Ba5Ge3 (P4/ncc); rev-vdW-DF2 (remark: doubtful: the average over energy may be far from the value at the Fermi level itself, and can even change the other way); DOS within ~0.4 eV of EF 0.601 states/eV per atom
pyrite-type platinum diantimonide, Ga on the Sb site, 1 in 32; r2SCAN+D3(BJ)-ATM; DOS within ~0.4 eV of EF 0.198 states/eV per atom
Ge₂SbGaTe₅ (P3m1); LDA; DOS within ~0.4 eV of EF 0.328 states/eV per atom
Si₂CGe (P3m1), N on the C site (site 2 of 2), 1 in 8; r2SCAN; DOS within ~0.4 eV of EF 0.148 states/eV per atom
vanadium monoboride (Fm-3m); r2SCAN; DOS within ~0.4 eV of EF 0.241 states/eV per atom
dinickel boride (I4/mcm), P on the B site, 1 in 8; WC; DOS within ~0.4 eV of EF 0.644 states/eV per atom
Sc₂MnS₃ (Immm); r2SCAN (remark: not the ground state); DOS within ~0.4 eV of EF 0.439 states/eV per atom; near-EF spin polarization -13.19 %; maximum local spin moment 4.190 μB
Li₅ScN₂Te (P4/mmm), Ge on the Sc site, 1 in 4; optB88-vdW (remark: doubtful); DOS within ~0.4 eV of EF 0.103 states/eV per atom
alpha-Sn (Fd-3m), neutral Sn vacancy, 32-atom cell; PBE; DOS within ~0.4 eV of EF 0.352 states/eV per atom
hexagonal close-packed aluminum(10-10) surface, 7.4 Å film; revPBE; DOS within ~0.4 eV of EF 0.474 states/eV per atom
Hf₃NbO₈ (Pmm2), neutral H interstitial defect, 24-atom cell; PBE (remark: doubtful); DOS within ~0.4 eV of EF 0.173 states/eV per atom
La₂NiZnSb₄ (P-4m2); PBE; DOS within ~0.4 eV of EF 0.393 states/eV per atom